Calculated properties

Within rev-vdW-DF2, an adlayer of NH2 on Al/Rh-terminated RhAl(110) (1.01 nm² cell) (remark: the surface itself rearranges; at best metastable in rev-vdW-DF2; a forced packing, past saturation) is found to have a work function at a coverage of 15.8 per nm² of 3.80 eV and an average net Bader charge on each adsorbate at 15.8 nm^-2 of -0.71 e.
an orthorhombic (Pca2_1) Hf0.5Zr0.5O2(001) ferroelectric capacitor with Nb(110) electrodes at zero bias (8 cation planes thick, ordered alloy, bcc Nb strained to fit the film, abrupt single-domain model, polarization counted from cubic fluorite) was studied in PBEsol on r²SCAN+rVV10 geometries (remark: not checked against measurements), where its internal electric field along the film normal (positive along the polarization) equals -1.1 MV/cm.
Within PBE0-D3(BJ)//ωB97X-D3(BJ), the reactant complex (RC) of the protolysis NiCl2(g) + N2H4(g) → Ni(NH2NH)Cl(g) + HCl(g) (triplet) (remark: not checked against measurements) is found to have a ΔH(298 K) relative to separated reactants of -132.7 kJ mol⁻¹.
A free-standing 1.01 nm diameter [100] nanowire of TaAs (space group I41md) (16 atoms per repeat, as Ta8As8) was studied in RPBE on rescaled r²SCAN geometries (remark: this method missed its lab check on elements' work functions; partly reconstructed from the ideal cut), where its work function equals 4.15 eV.
The band of the wag of PH2 bonded to Si (one mode per cell) at the reacting site after the step PH3(g) → PH2* + H* (at two neighbouring top atoms (bare Si and bare Si)) on otherwise H-covered Si(111) (1.2 nm² cell) was studied in PBEsol (remark: the product may have lower forms), where its harmonic frequency equals 604 cm⁻¹.
the intermediate in the aqueous oxidation of the Si-Si bond of SiH(OSiH3)(SiH3)-SiH3 (a cluster model of silicon's native oxide) by peracetic acid (3 further explicit waters, etchant at 1 mol/L, multistep oxidation; at this point: adduct) was studied in ωB97M-V/SMD//B3LYP-D4, where its Si-Si Wiberg bond order (bond to the leaving group) equals 0.96, its IAO-derived charge of the silicon center equals 0.69 e and its IAO charge on the leaving Si equals 0.36 e.
Within CCSD(T)//ωB97X-D3(BJ), the exchange reaction MoF5(g) + AlCl3(g) → MoClF4(g) + AlCl2F(g) (remark: not checked against measurements) is found to have a reaction enthalpy ΔH_r (298 K) of -34.4 kJ mol⁻¹.
the gas-phase protolysis Cu(iPr-amd) + N2H4 → Cu(NH2NH) + HiPr-amd (HiPr-amd: N,N'-diisopropylacetamidine, iPr-amd: N,N'-diisopropylacetamidinate) was studied in r²SCAN-D4//ωB97X-D3(BJ) (remark: the same calculation in ωB97M-V missed its lab check on activation energies; the saddle lies below the separated products), where its singlet TS enthalpy relative to isolated reactants (T = 298 K) equals -102.9 kJ mol⁻¹.
Within B2GP-PLYP-D3(BJ)//ωB97X-D3(BJ), e + Pt(CO)3(PH3) → CO + Pt(CO)2(PH3)+ + 2e (dissociative ionization, gas phase) (remark: not checked against measurements) is found to have a thermochemical onset at 0 K of 8.63 eV.
The removal of one surface atom as AgCl(g) on Cl-adsorbed Ag(100) (θ = 12.0 Cl/nm², initially adsorbate-free surface) (1.33 nm² cell) was studied in rev-vdW-DF2//r²SCAN+rVV10 (remark: not checked against measurements; a rebuilt layer, which a real surface needn't reach; an upper bound), where its energy required for removal at the least strongly held site found, any ligands being taken from the surface equals 2.17 eV.
Within r²SCAN, an O atom (bonded to 3 Ga; 3.86 Å from the defect) at interstitial H (charge +1; as a hydroxyl; nearest metals In at 2.6 Å, Ga at 2.6 Å, In at 3.0 Å, Ga at 3.0 Å and Zn at 3.5 Å) in InGaZnO4 in a low-density amorphous state at 5.53 g/cm³ (remark: not checked against measurements; a learned potential made the glass; includes a lasting rearrangement of the glass; without the cell's charged background, about 0.2 eV higher per unit of positive charge; with the core hole its sign may differ) is found to have a ΔE_B(O 1s, initial state) with respect to the pristine-film O average of -0.18 eV and an initial-state O 1s core-level shift (CLS) from the same atom's binding energy in the pristine structure of -0.02 eV.
Within r²SCAN+rVV10//rev-vdW-DF2, an adlayer of Cp on Al-terminated γ-TiAl(110) (1.83 nm² cell) (remark: not checked against measurements; the slab's lower magnetic state isn't used) is found to have an E_f per adsorbate at 3.8 nm⁻² (average, referenced to CH4(g) and H2(g)) of 6.33 eV and an E_f per adsorbate at 4.4 nm⁻² (average, referenced to CH4(g) and H2(g)) of 6.36 eV.
gaseous SOBr (name: bromooxosulfur) was studied in ωB97M-V//ωB97X-D3(BJ) (remark: not checked against measurements; a ground state's spin is unsure; spin-contaminated), where its VDE of the anion equals 3.78 eV.
K2NiF4-type barium orthostannate was studied in DD-PBE0 on r²SCAN+rVV10 geometries, where its calculated band gap E_g equals 5.01 eV.
Within PBE0-D3(BJ)//ωB97X-D3(BJ), gaseous PGMEA (name: 1-methoxy-2-propyl acetate) (remark: not checked against measurements; the ion is at best metastable) is found to have an adiabatic electron affinity (optimised anion fragmented but still loosely held together) of -0.10 eV.
Within r²SCAN+rVV10, the etch step F2(g) → F (on a further H) + F (on a further N), with the surface's N-H parted, which frees HF (the first reaction of F2 near the Si-N back bond of (*N)SiF3; once the site has reacted with 2 HF) on amorphous Si3N4 with F and NH surface densities of 4.3 and 4.3 nm⁻², respectively (at a site with one Si that starts bonded to F at 1.57, F at 1.58, F at 1.58 and N at 1.67 Å, 1.16 nm² cell) (remark: this method missed its lab check on barriers; another bond may react more easily; its edge-sharing tetrahedra may be unusually reactive; no saddle was found; one patch of a glass that a learned potential made; one site of one small amorphous model; the barrier from the intact adsorbed state is unknown; the surface is metastable, as it has a lower form) is found to have a kinetic barrier from the starting point of the reaction pathway of 0.00 eV.